Simulation summary

Task: estimate the HSE06 result for a near-interface indium vacancy in the Al2O3/As-terminated In0.5Ga0.5As(001) stack (2.3 Å into the In0.5Ga0.5As from interface 2, the lower As-terminated (001) face of In0.5Ga0.5As against Al2O3, at a site bonded to 4 As) (remark: one site in one model; one charge is only metastable; the defect moves or rebonds away from this site; this method missed its lab check; includes rebonding).
Answer: vertical charge transition level above the In0.5Ga0.5As VBM (charge -1 → 0) 0.38 eV, lattice relaxation energy following the vertical -1 → 0 transition 0.48 eV and total mass-weighted displacement, 0/-1 7.2 amu^½ Å